First-principles data

1. rhombohedral Np₃YTl₄S₈ [#166]: r2SCAN+rVV10 occupied Np 5f band center relative to the valence band maximum -0.77 eV, 3p orbital population per S atom (occupied states) 4.6, occupied S 3p band center relative to the valence band maximum -3.43 eV
2. orthorhombic AgYSrTeSe₂ [#63]: r2SCAN+rVV10 occupied Te 5p band center relative to the valence band maximum -2.41 eV, 4p orbital population per Se atom (occupied states) 4.9, occupied Se 4p band center relative to the valence band maximum -2.54 eV
3. monoclinic ThRb₂Br₄Cl₂ [#12]: r2SCAN+rVV10 occupied Br 4p band center relative to the valence band maximum -0.99 eV, 3p orbital population per Cl atom (occupied states) 5.5, occupied Cl 3p band center relative to the valence band maximum -1.54 eV
4. trigonal NpAg₂Cs₃Br₉ [#164]: r2SCAN+U occupied Np 5f band center relative to the valence band maximum -2.30 eV, 4p orbital population per Br atom (occupied states) 5.5, occupied Br 4p band center relative to the valence band maximum -2.56 eV
5. cubic YbAgCs₂Cl₆ [#225]: r2SCAN+rVV10 occupied Yb 4f band center relative to the valence band maximum -1.66 eV, 3p orbital population per Cl atom (occupied states) 5.6, occupied Cl 3p band center relative to the valence band maximum -2.23 eV
6. Cs2Li3GaS4 [Ibam]: r2SCAN meta-GGA occupied S 3p band center relative to the valence band maximum -1.18 eV
7. monoclinic SnTl₂KBr₆ [#14]: r2SCAN+rVV10 occupied Sn 5s band center relative to the valence band maximum -6.20 eV, 5p orbital population per Sn atom (occupied states) 1.7, 4p orbital population per Br atom (occupied states) 5.4, occupied Br 4p band center relative to the valence band maximum -2.59 eV
8. monoclinic Nb₂Cu₃K₃S₈ [#15]: r2SCAN+rVV10 occupied S 3p band center relative to the valence band maximum -2.74 eV
9. monoclinic AgLa₂NaSe₄ [#10]: r2SCAN+rVV10 occupied Se 4p band center relative to the valence band maximum -1.88 eV
10. KNaIn2Br4 [P2/m]: r2SCAN+rVV10 occupied Br 4p band center relative to the valence band maximum -2.39 eV
11. KPbVCl6 [P312]: r2SCAN+U+rVV10 occupied V 3d band center relative to the valence band maximum -2.12 eV, 3p orbital population per Cl atom (occupied states) 5.5, occupied Cl 3p band center relative to the valence band maximum -2.54 eV
12. orthorhombic CuLu₂RbSe₃S [#63]: r2SCAN meta-GGA occupied Cu 3d band center relative to the valence band maximum -1.88 eV, 4p orbital population per Se atom (occupied states) 4.8, occupied Se 4p band center relative to the valence band maximum -2.72 eV, 3p orbital population per S atom (occupied states) 4.9, occupied S 3p band center relative to the valence band maximum -3.35 eV
13. trigonal SnInKCl₆ [#149]: r2SCAN+rVV10 occupied Sn 5s band center relative to the valence band maximum -4.26 eV, 5p orbital population per Sn atom (occupied states) 1.3, 3p orbital population per Cl atom (occupied states) 5.5, occupied Cl 3p band center relative to the valence band maximum -2.47 eV
14. RbK2NpBr6 [P21/c]: r2SCAN+U occupied Np 5f band center relative to the valence band maximum -0.31 eV, 4p orbital population per Br atom (occupied states) 5.6, occupied Br 4p band center relative to the valence band maximum -2.34 eV
15. cubic Pa₄Li₃KS₁₂ [#204]: r2SCAN meta-GGA occupied S 3p band center relative to the valence band maximum -1.46 eV
16. monoclinic Cu₂PbK₂Br₆ [#12]: r2SCAN+rVV10 occupied Cu 3d band center relative to the valence band maximum -0.95 eV, 4p orbital population per Br atom (occupied states) 5.6, occupied Br 4p band center relative to the valence band maximum -3.03 eV
17. K2PbS2 [P21/c]: r2SCAN+rVV10 occupied S 3p band center relative to the valence band maximum -1.42 eV
18. tetragonal In₂CoTe₄ [#121]: r2SCAN+rVV10 occupied Te 5s band center relative to the valence band maximum -10.80 eV, 5p orbital population per Te atom (occupied states) 4.4, occupied Te 5p band center relative to the valence band maximum -2.22 eV
19. monoclinic AgCsPSe₃ [#14]: r2SCAN+rVV10 occupied Se 4p band center relative to the valence band maximum -2.27 eV
20. trigonal In₃SeBr₇ [#156]: r2SCAN+rVV10 occupied Br 4p band center relative to the valence band maximum -1.63 eV
21. PbY2I2 [R-3m]: r2SCAN+rVV10 occupied I 5p band center relative to the valence band maximum -4.07 eV
22. tetragonal In₂KI₃ [#139]: r2SCAN+rVV10 occupied I 5p band center relative to the valence band maximum -2.60 eV
23. K3NaNp2Se6 [C2/m]: r2SCAN+rVV10 occupied Se 4p band center relative to the valence band maximum -1.52 eV
24. trigonal InMgRbBr₆ [#163]: r2SCAN+rVV10 occupied Br 4p band center relative to the valence band maximum -1.09 eV
25. monoclinic FeLuCsSe₃ [#11]: r2SCAN+rVV10 occupied Fe 3d band center relative to the valence band maximum -3.39 eV, 4p orbital population per Se atom (occupied states) 4.8, occupied Se 4p band center relative to the valence band maximum -2.70 eV
26. CsGeIBr2 [P4/mmm]: r2SCAN+rVV10 occupied I 5p band center relative to the valence band maximum -2.93 eV, 4p orbital population per Br atom (occupied states) 5.4, occupied Br 4p band center relative to the valence band maximum -3.31 eV
27. monoclinic Np₂Ag₃LiS₆ [#12]: r2SCAN meta-GGA occupied S 3p band center relative to the valence band maximum -2.82 eV
28. monoclinic Ag₂LaCl₅ [#15]: r2SCAN+rVV10 occupied Cl 3p band center relative to the valence band maximum -2.86 eV
29. orthorhombic BiAgCa₂S₄ [#42]: r2SCAN meta-GGA occupied S 3p band center relative to the valence band maximum -2.74 eV
30. monoclinic GaLiCsI₃ [#11]: r2SCAN+rVV10 occupied I 5p band center relative to the valence band maximum -1.95 eV
31. monoclinic MgCe₂Cs₂Se₆ [#12]: r2SCAN+rVV10 occupied Se 4p band center relative to the valence band maximum -1.06 eV
32. rhombohedral VTlRb₂I₆ [#148]: r2SCAN+U+rVV10 occupied V 3d band center relative to the valence band maximum -1.76 eV, 5p orbital population per I atom (occupied states) 5.5, occupied I 5p band center relative to the valence band maximum -1.52 eV